Iodine replacing selenium (site 1 of 2) in ordered GaSe0.5S0.5 (#156) (on 1 of 8 sublattice sites) was studied in PBEsol+D3 (remark: doubtful: the moment doesn't fit the electron count, so bands are partly filled on this k-mesh), where its total spin magnetic moment of the cell equals 0.771 Bohr magnetons and its largest local spin magnetic moment μ_spin equals 0.044 Bohr magnetons.
Within PBE0, phosphorus replacing selenium (site 2 of 3) in Ga3InTeSe3 (#156) (on 1 of 12 sublattice sites) (remark: doubtful) is found to have a total spin magnetic moment of the cell of 0.500 Bohr magnetons and a largest local spin magnetic moment μ_spin of 0.105 Bohr magnetons.
Within rVV10, neutral interstitial hydrogen in SiO2 (#1) (cell size N_atoms = 24) is found to have a total spin magnetic moment of the cell of 1 Bohr magnetons and a largest local spin magnetic moment μ_spin of 0.378 Bohr magnetons.
Within vdW-DF-cx, iron replacing manganese (site 1 of 2) in Mn2YO4 (#15) (with 25% iron) (remark: not the ground state) is found to have a total spin magnetic moment of the cell of 17 Bohr magnetons and a largest local spin magnetic moment μ_spin of 4.548 Bohr magnetons.
Cadmium replacing indium in ordered In0.5Ga0.5S (#187) (on 1 of 8 sublattice sites) was studied in PBE+D3(BJ) (remark: doubtful), where its total spin magnetic moment of the cell equals 0.182 Bohr magnetons and its largest local spin magnetic moment μ_spin equals 0.014 Bohr magnetons.
Within DFT (r2SCAN), neutral interstitial hydrogen in C (#227) (cell size N_atoms = 54) (remark: doubtful) is found to have a total spin magnetic moment of the cell of 1 Bohr magnetons.
Nitrogen replacing oxygen (site 3 of 6) in VTaO5 (#25) (with 10% nitrogen) was studied in PBE0 (remark: doubtful), where its total spin magnetic moment of the cell equals 1 Bohr magnetons and its largest local spin magnetic moment μ_spin equals 0.881 Bohr magnetons.
Within DFT-PBE, a neutral vacant indium site (site 2 of 4) in ordered In0.8Ga0.2As (#8) (cell size N_atoms = 30) (remark: doubtful: the moment doesn't fit the electron count, so bands are partly filled on this k-mesh) is found to have a total spin magnetic moment of the cell of 0.686 Bohr magnetons and a largest local spin magnetic moment μ_spin of 0.115 Bohr magnetons.
Within DFT-PBE, a neutral vacant barium site in matlockite-type BaFBr (#129) (cell size N_atoms = 24) (remark: doubtful) is found to have a total spin magnetic moment of the cell of 0.000 Bohr magnetons.
A neutral nitrogen interstitial in beta-Si3N4 (cell size N_atoms = 28) was studied in r2SCAN+D3(BJ), where its total spin magnetic moment of the cell equals 1 Bohr magnetons and its largest local spin magnetic moment μ_spin equals 0.317 Bohr magnetons.
Within HSE03, a neutral vacant phosphorus site (site 3 of 4) in B2Al3P4As (#160) (cell size N_atoms = 40) is found to have a total spin magnetic moment of the cell of 0.989 Bohr magnetons and a largest local spin magnetic moment μ_spin of 0.057 Bohr magnetons.
Within RPBE, carbon replacing nitrogen (site 3 of 4) in AlInY6N8 (#12) (with 12.5% carbon) is found to have a total spin magnetic moment of the cell of 0.993 Bohr magnetons and a largest local spin magnetic moment μ_spin of 0.480 Bohr magnetons.
In substituting for Pb (5-fold site) in Pb2SO5 (C2/m) (25% In) was studied in DFT (LDA), where its total spin magnetic moment of the cell equals 0.919 Bohr magnetons and its largest local spin magnetic moment μ_spin equals 0.262 Bohr magnetons.
Within rev-vdW-DF2, manganese replacing iron in FeOCl (#13) (on 1 of 12 sublattice sites) (remark: doubtful: the moment doesn't fit the electron count, so bands are partly filled on this k-mesh) is found to have a total spin magnetic moment of the cell of 1.28 Bohr magnetons and a largest local spin magnetic moment μ_spin of 3.613 Bohr magnetons.
A neutral Zn vacancy (site 1 of 5) in Mg2Zn5O7 (R3m) (42-atom cell) was studied in PBE+D3, where its total spin magnetic moment of the cell equals 1.958 Bohr magnetons and its largest local spin magnetic moment μ_spin equals 0.416 Bohr magnetons.
Iron replacing titanium (site 2 of 2) in hexagonal TiBaO3 (#194) (on 1 of 6 sublattice sites) was studied in DFT-PBEsol, where its total spin magnetic moment of the cell equals 4 Bohr magnetons and its largest local spin magnetic moment μ_spin equals 3.419 Bohr magnetons.
Neutral interstitial lithium in ordered Zr0.75Ti0.25O2 (#121) (cell size N_atoms = 24) was studied in mBJ, where its total spin magnetic moment of the cell equals 1 Bohr magnetons and its largest local spin magnetic moment μ_spin equals 0.860 Bohr magnetons.
Within DFT-PBE, a neutral vacant oxygen site (next to 1 W) in WO3 (#129) (cell size N_atoms = 32) (remark: doubtful: the moment doesn't fit the electron count, so bands are partly filled on this k-mesh) is found to have a total spin magnetic moment of the cell of 0.605 Bohr magnetons and a largest local spin magnetic moment μ_spin of 0.169 Bohr magnetons.
A neutral vacant calcium site in WCaBa2O6 (#87) (cell size N_atoms = 40) was studied in DFT-PBEsol, where its total spin magnetic moment of the cell equals 2 Bohr magnetons and its largest local spin magnetic moment μ_spin equals 0.107 Bohr magnetons.
Within AM05, neutral interstitial copper in Hf3S4Se2 (#164) (cell size N_atoms = 36) (remark: doubtful) is found to have a total spin magnetic moment of the cell of 0.062 Bohr magnetons and a largest local spin magnetic moment μ_spin of 0.007 Bohr magnetons.
Within r2SCAN+rVV10, zinc replacing nickel (site 1 of 2) in InSbNi2O6 (#146) (with 25% zinc) (remark: not the ground state) is found to have a total spin magnetic moment of the cell of 6 Bohr magnetons and a largest local spin magnetic moment μ_spin of 1.679 Bohr magnetons.
Within PBE+D3(BJ), Pb substituting for In in InAl3Ga2N6 (Cm) (1 in 4) (remark: doubtful: the moment doesn't fit the electron count, so bands are partly filled on this k-mesh) is found to have a total spin magnetic moment of the cell of 0.889 Bohr magnetons and a largest local spin magnetic moment μ_spin of 0.202 Bohr magnetons.
Antimony replacing silicon in sinoite (Si2N2O) (on 1 of 12 sublattice sites) was studied in BLYP, where its total spin magnetic moment of the cell equals 1 Bohr magnetons and its largest local spin magnetic moment μ_spin equals 0.303 Bohr magnetons.
Within DFT (LDA), a neutral vacant silicon site (4-fold site) in Ge2SiN4 (#160) (cell size N_atoms = 28) is found to have a total spin magnetic moment of the cell of 0.064 Bohr magnetons and a largest local spin magnetic moment μ_spin of 0.102 Bohr magnetons.
Within DFT (r2SCAN), In substituting for Sn in SnGeO4 (I-4m2) (1 in 5) is found to have a total spin magnetic moment of the cell of 1 Bohr magnetons and a largest local spin magnetic moment μ_spin of 0.152 Bohr magnetons.
Within PBEsol+D3, a neutral vacant gallium site in zinc-blende GaP (cell size N_atoms = 32) (remark: doubtful: the moment doesn't fit the electron count, so bands are partly filled on this k-mesh) is found to have a total spin magnetic moment of the cell of 1.889 Bohr magnetons and a largest local spin magnetic moment μ_spin of 0.129 Bohr magnetons.
Within PBEsol+D3, a neutral vacant silicon site (site 2 of 2) in ZnMgSi2N4 (#7) (cell size N_atoms = 32) is found to have a total spin magnetic moment of the cell of 3.995 Bohr magnetons and a largest local spin magnetic moment μ_spin of 0.274 Bohr magnetons.
A neutral W-on-Se antisite in WSSe (P-6m2) (24-atom cell) was studied in DFT (LDA) (remark: doubtful), where its total spin magnetic moment of the cell equals 0.103 Bohr magnetons and its largest local spin magnetic moment μ_spin equals 0.058 Bohr magnetons.
Within vdW-DF-C09, hafnium replacing tantalum (site 2 of 2) in Ta2LuYO8 (#3) (on 1 of 4 sublattice sites) is found to have a total spin magnetic moment of the cell of 0.981 Bohr magnetons and a largest local spin magnetic moment μ_spin of 0.222 Bohr magnetons.
Within DFT (r2SCAN), zirconium replacing niobium in FeNbSb half-Heusler (on 1 of 8 sublattice sites) (remark: doubtful: the moment doesn't fit the electron count, so bands are partly filled on this k-mesh) is found to have a total spin magnetic moment of the cell of 0.782 Bohr magnetons and a largest local spin magnetic moment μ_spin of 0.269 Bohr magnetons.
Neutral interstitial lithium in zinc-blende GeC (#216) (cell size N_atoms = 32) was studied in DFT (LDA) (remark: doubtful), where its total spin magnetic moment of the cell equals 0.001 Bohr magnetons and its largest local spin magnetic moment μ_spin equals 0.000 Bohr magnetons.
Within optB88-vdW, a neutral vacant nitrogen site in wurtzite AlN (cell size N_atoms = 36) (remark: doubtful) is found to have a total spin magnetic moment of the cell of 1 Bohr magnetons.